Computed values

Crystal; Space group; Method; Vzz at the O nucleus [×10²¹ V/m²]; Asymmetry parameter η of the O EFG tensor; Magnitude of the O quadrupole coupling constant [MHz]; Highest pure quadrupole resonance frequency of oxygen [MHz]; Vzz at the N nucleus [×10²¹ V/m²]; Asymmetry parameter η of the N EFG tensor
C₅H₇NO; P2₁/c; r2SCAN+rVV10; -13.5; 0.46; 8.34; 2.41; -5.40; 0.44